1. LaCu2PuO2S2 in P4mm: r2SCAN meta-GGA electrons per atom (filled shells, S 3p) 4.8, band centre from the valence band top (filled shells, S 3p) -4.83 eV
2. KNa2HgF6 in #146: HSE06 hybrid DFT calculated band gap 0.77 eV
3. amorphous Si3N4, Os on Si's site, mean over sites: HSE06 hybrid DFT (remark: this method missed its lab check in oxides; a learned potential made the glass; only 1 of 6 sites gave a value) vertical level above valence band (charge +1 to +2) -0.17 eV, vertical level below conduction band (charge +1 to +2) 4.65 eV
4. NaBS2O8 in #13, Cl_O defect, 4g site at (0.16, 0.15, 0.99): r2SCAN with HSE06 band edges (remark: further charges may be stable) zero phonon line (electron capture at charge +1) 4.44 eV, relaxation energy (electron capture at charge +1) 2.97 eV, mean phonon energy (electron capture at charge +1) 64 meV, lower bound on the Huang Rhys factor (electron capture at charge +1) 46.3, classical barrier to nonradiative capture (electron capture at charge +1) 0.18 eV, emission peak if radiative (electron capture at charge +1) 1.47 eV
5. CuGa3As2Se2 in #115, holes in the valence band: r2SCAN with spin–orbit coupling (remark: The undoped crystal's own electrons and holes change the coefficient by 10 μV/K or more up to 10¹⁹ per cm³ at 600 K and up to 10²⁰ at 900 K, and the second set's often at heavier doping and lower temperature too. Those values, of which some even have their sign reversed, hang on the gap, and on giving electrons and holes the same relaxation time. r2SCAN usually makes a gap too narrow. HSE06 gives these bands a gap of 0.91 eV) highest power factor over relaxation time (with a coefficient of at least 100 microvolt per K, 300 K) 11 ×10¹⁰ W/(m K² s)
6. HfCr3Ge2 in #194: r2SCAN with spin–orbit coupling orbital moments (spins along c, Hf) -0.024 μB, orbital moments (spins along c, Ge) -0.002 μB, orbital moments (spins along a, Hf) -0.021 μB, orbital moments (spins along a, Ge) -0.001 μB
7. InCrSbO6 in #102: r2SCAN with spin–orbit coupling magnetic anisotropy constant 0.031 MJ/m³, magnetic anisotropy energy 0.020 meV per magnetic atom
8. tetradymite-type Sb2Te2Se in R-3m, electrons: HSE06 with spin–orbit coupling highest power factor over relaxation time (300 K) 3.7 ×10¹⁰ W/(m K² s), highest power factor over relaxation time (600 K) 21 ×10¹⁰ W/(m K² s), highest power factor over relaxation time (900 K) 50 ×10¹⁰ W/(m K² s)
9. Cs2Pd3S4 in Fmmm, holes: HSE06 with spin–orbit coupling highest power factor over relaxation time (300 K) 12 ×10¹⁰ W/(m K² s), highest power factor over relaxation time (600 K) 14 ×10¹⁰ W/(m K² s), highest power factor over relaxation time (900 K) 13 ×10¹⁰ W/(m K² s)
10. Rb3Cu2FeCl9 in P-3m1: HSE06 hybrid DFT sizes of the largest moments within atomic spheres (Fe) 4.15 μB, sizes of the largest moments within atomic spheres (Cu) 0.32 μB, sizes of the largest moments within atomic spheres (Cl) 0.12 μB
11. Ca6N3Se in P21/m: r2SCAN meta-GGA hole mass (along b) 2.5 m_e, hole mass (at 19° from a) 15 m_e, hole mass (at 19° from the normal to the ab plane) 24 m_e
12. CaCoP in P4/nmm: r2SCAN with spin–orbit coupling orbital moments (spins along c, Co) 0.009 μB